{"formula": "Ta4Pd2N", "sg": "Fd-3m", "xc": "r2SCAN meta-GGA", "avg. Bader vol. (Ta) [Å^3]": 14.8, "avg. Bader vol. (Pd) [Å^3]": 17.7, "avg. Bader vol. (N) [Å^3]": 10.4}